DFT results

the reaction HCl* → Cl* + H* on Ni-terminated δ-Ni2Si(100) (axes b < a < c) precovered with 5.7 Cl per nm², 1.05 nm² cell by harmonic transition-state theory on rev-vdW-DF2 (remark: this method missed its lab check on clean surfaces' barriers; an adsorbed state may be short-lived) → 200 °C forward rate constant, log10(k/s⁻¹) 10.4, 300 °C forward rate constant, log10(k/s⁻¹) 11.0, 400 °C forward rate constant, log10(k/s⁻¹) 11.4
amorphous In-Zn oxide (In:Zn = 2:1), O atom (bonded to 2 In and 2 Zn; 2.65 Å from the defect) at an O vacancy (charge 0; the missing O was bonded to 3 In and 1 Zn; nearest metals In at 1.2 Å, In at 2.2 Å, In at 2.4 Å, Zn at 2.6 Å and In at 3.6 Å) by r2SCAN (remark: such values missed their lab check; a learned potential made the glass; it may ionize in a larger cell) → oxygen-17 quadrupolar coupling C_Q 2.64 MHz, ηQ 0.85
BPSG with an atomic ratio B:P:Si = 3:2:14 (modeled as Si28B6P4O75), reaction P-O + CH3OH → P-OCH3 + H-O of one molecule with one P-O bond, for one 1.58 Å P–O bond chosen for a low-energy transition state, attacked P bonded to 4 O, leaving O bonded to 1 P and 1 Si with a bond angle of 137° by r2SCAN+rVV10 (remark: this method missed its lab check on reaction energies; the glass is a bond-switching model) → energy of reaction from the separated gas molecule and glass, negative when energetically favored -0.65 eV
rutile SnO2, In-Sb pair (InSn–SbSn), charge +1, spin 1/2, about Cs symmetry, nucleus: Sn with 6 O at 1.99 to 2.15 Å, 2.15 Å from the atom with the most spin by r2SCAN on HSE06 geometries → ∫(ρ↑ − ρ↓) dV over the atom's Voronoi cell -0.007 electrons
otherwise H-terminated Si(111), band of the wag of SiH2 bonded to Cl and Si (one mode per cell) at the reacting site after the step SiH2Cl2(g) → SiH2Cl* + Cl* (at two neighbouring top atoms (bare Si and bare Si)), supercell cross-section 1.2 nm² by PBEsol (remark: the product may have lower forms) → ω_harm 757 cm-1
Ge-H cleavage, Ge(SiH3)3-H cluster for SiGe, acid hydrolysis with H3O⁺, aqueous, direct mechanism with no adduct intermediate, 3 additional explicit waters, etchant concentration 1 mol/L by PBE0-D3(BJ)/SMD//B3LYP-D4 (remark: this method missed its lab check) → complexation free energy at 25 °C (reactant complex minus separated reactants) 32.1 kJ/mol, ΔGTS relative to the free reactants at 25 °C (Ge–O formed, Ge–H broken, H transferred) 149.3 kJ/mol, Gibbs energy ΔG of the post-reactive complex relative to the reactants at infinite separation (25 °C) 47.5 kJ/mol
β-Si3N4(0001) (NH2: 6.0/nm², NH: 6.0/nm²), reaction N-GaEt2* + NH3 + NH3 → N-GaEt(NH2)* + C2H6 + NH3 (co-reactant's ligand exchange; following N-H* + GaEt3 → N-GaEt2* + C2H6; the grafted Ga is bonded to one N and one NH2 of the surface), slab area 1.50 nm² per cell by transition-state theory on rev-vdW-DF2//r2SCAN+rVV10 (remark: r2SCAN+rVV10 missed its lab check on barriers) → log10 of the first-order rate constant in s⁻¹ for barrier crossing from the adsorbed state at 100 °C -9.2, log10 of the first-order rate constant in s⁻¹ for barrier crossing from the adsorbed state at 200 °C -5.0, log10 of the first-order rate constant in s⁻¹ for barrier crossing from the adsorbed state at 300 °C -2.3, log10 of the first-order rate constant in s⁻¹ for barrier crossing from the adsorbed state at 400 °C -0.4
bare wurtzite ZnO(10-10), Cl atom (bonded to 2 Zn of the surface; Cl-surface Zn 2.20 to 2.52 Å) of the adsorbed product of the step TiCl3* → TiCl2* + Cl* (earlier: TiCl4 dissociates at its bond to Cl), coverage 0.75 per nm² by HSE06 ΔSCF on r2SCAN+rVV10 geometries (remark: its lab check passed, but had no case like this; the product may have lower forms) → Cl 2p3/2 core ionization energy (relative to the vacuum level of the surface with no adsorbate, calibrated using one experimental peak) 203.89 eV
a-In–Ga–Zn–O with cation ratio In:Ga:Zn = 3:2:1, Ga atom (neighbours O at 1.83, 1.86 and 1.89 Å; H at 1.63 Å; nearest metal Zn at 3.22 Å; 1.63 Å from the defect) at an O vacancy holding one H (charge -1; as H on metal; the missing O was bonded to 1 In, 1 Ga and 1 Zn; nearest metals Zn at 1.9 Å, Ga at 1.9 Å, In at 2.2 Å, Ga at 3.2 Å and In at 3.7 Å) by r2SCAN (remark: not checked against measurements; a learned potential made the glass; metals trap two of the electrons, and in HSE06 such forms are almost never as stable as charge +1; without the cell's charged background, about 0.2 eV higher per unit of positive charge; with the core hole its sign may differ) → initial-state Ga 1s binding energy relative to the average for gallium in the defect-free film 0.51 eV, Ga 1s binding energy shift in the initial-state approximation, relative to the same atom without the defect 0.67 eV
clean AlN(10-10), ordered monolayer of the alcohol C18H38O (R-OH → RO* + H*, R = octadecyl, H* on a surface anion), coverage 3.24 molecules nm⁻², 1 per surface cell by r2SCAN+rVV10 on rev-vdW-DF2 geometries (remark: this kind of calculation missed its lab check; such changes were mostly too negative) → work function shift ΔΦ on coating (vacuum-level step, excluding band bending) -0.02 eV
the reaction WOF4(g) + 2 Al(CH3)3(g) → W(s) + 2 Al(CH3)F2(g) + CO(g) + 3 CH4(g) by ωB97M(2) with measured sublimation enthalpies (remark: the same calculation in ωB97M-V missed its lab check) → change in enthalpy on reaction, ΔH, at 298 K -3.81 eV
bare CoSi2(111), ending in a Si-Co-Si trilayer, ordered monolayer of the carboxylic acid C13H26O2 (R-COOH → RCOO* + ½ H2, R = dodecyl), coverage 4.1 molecules nm⁻², 2 per surface cell by rev-vdW-DF2 (remark: this kind of calculation missed its lab check) → coating thickness t (highest atom of the surface before coating to highest atom of the monolayer, H ignored) 14.1 angstrom